Simulation summary

Calculations on the C_O–V_O complex in m-zirconium dioxide (lowest formation energy configuration for each q) with HSE06 (remark: not checked against measurements) yield a change in formation energy at a hydrostatic volume change of -1.5% (charge 0) of 89 meV, a change in formation energy at a hydrostatic volume change of +1.5% (charge 0) of -74 meV, a change in formation energy at -2% biaxial strain in the (001) plane (charge 0) of 86 meV, a change in formation energy at +2% biaxial strain in the (001) plane (charge 0) of -124 meV, a change in formation energy at -1% strain under uniaxial stress along [100] (charge 0) of 32 meV and a change in formation energy at +1% strain under uniaxial stress along [100] (charge 0) of -31 meV.
With harmonic transition-state theory on RPBE//rev-vdW-DF2, we obtain for the reaction Mo(PhEt)2* → Mo(cyclo[C(CHCH3)CHCHCHCHCH])(PhEt)* + H* on Mo(110) precovered with 0.6 PhEt per nm² (1.75 nm² cell, PhEt: ethylbenzene) (remark: any barrier to entering the layer is left out; may be too fast, as any rise to the separated fragments isn't counted) a log10 of the reaction probability per collision from the gas (300 °C, if the layer doesn't block it) of -11.6.
Calculations on a two-atom system of uncharged Pt and Pb in free space (sign convention: + for a positive Pb end, state: lowest found) with scalar-relativistic r2SCAN yield a dipole moment (1.6 Å apart) of 0.63 D, a dipole moment (1.8 Å apart) of 0.88 D, a dipole moment (2 Å apart) of 1.39 D and a dipole moment (2.2 Å apart) of 2.04 D.
With HSE06-D3(BJ) on r2SCAN+rVV10 geometries, we obtain for a 5-layer stack of BN in Ab Ca Bc Cb Ba stacking (site order: bottom to top, uppercase = anion) (remark: not checked against measurements) an electrostatic potential step (vacuum above minus below) of -117.8 mV and an out-of-plane 2D polarization (positive upward) of -1.043 pC/m.
With LAK on r2SCAN geometries, we obtain for an O atom (neighbours Ga at 1.82 Å (which has 4 O), In at 2.10 Å (3 O), In at 2.13 Å (5 O); 2.24 Å from the defect) at an O vacancy holding one H (charge -1; as H on metal; the missing O was bonded to 2 In and 1 Ga; nearest metals Ga at 1.7 Å, In at 2.3 Å, In at 2.4 Å, Ga at 3.1 Å and In at 3.2 Å) in amorphous In-Ga-O with In:Ga = 1:1 (remark: such values missed their lab check; a learned potential made the glass; metals trap two of the electrons, and in HSE06 such forms are almost never as stable as charge +1) a quadrupole coupling C_Q of ¹⁷O of 4.34 MHz and a field-gradient asymmetry η of 0.28.
Calculations on the reaction O-SiH(NMe2)2* + O3 → O-Si(NMe2)2(OOOH)* (oxidant's insertion; following O-H* + SiH(NMe2)3 → O-SiH(NMe2)2* + HNMe2; the grafted Si is bonded to one O of the surface) on α-cristobalite SiO2(101) surface with a single-silanol density of 4.9 nm⁻² (1.63 nm² simulation cell) with transition-state theory on RPBE//r2SCAN+rVV10 (remark: not checked against measurements; one determinant describes ozone poorly) yield a log10 of the rate of crossing the barrier in s⁻¹ (from the gas at 1 Torr, per free site, 100 °C) of 0.6, a log10 of the rate of crossing the barrier in s⁻¹ (from the gas at 1 Torr, per free site, 200 °C) of 1.1, a log10 of the rate of crossing the barrier in s⁻¹ (from the gas at 1 Torr, per free site, 300 °C) of 1.4 and a log10 of the rate of crossing the barrier in s⁻¹ (from the gas at 1 Torr, per free site, 400 °C) of 1.7.
With ωB97M-V/SMD//B3LYP-D4, we obtain for the first transition state for Y–O bond cleavage in Y(OH)F(H2O)-OY(OH)2(H2O) (Y2O3 cluster model) by HF in water (3 further explicit waters, etchant at 1 mol/L, a path on which the metal first binds the new group; at this point: Y-F forms) a Y-O Wiberg bond order (bond to the leaving group) of 0.44, an intrinsic atomic orbital charge on the central Y of 1.56 e, an intrinsic atomic orbital charge on the leaving O of -0.85 e and a Y-F Wiberg bond order (forming bond) of 0.10.
With detailed balance with unit sticking on r2SCAN+rVV10//rev-vdW-DF2, we obtain for WCl5/W(110) (remark: the same calculation in rev-vdW-DF2 missed its lab check on binding energies; some starts fell apart, so it may be short-lived) a log10 of the desorption rate constant in s⁻¹ (200 °C) of -46.4, a log10 of the desorption rate constant in s⁻¹ (300 °C) of -35.2 and a log10 of the desorption rate constant in s⁻¹ (400 °C) of -27.3.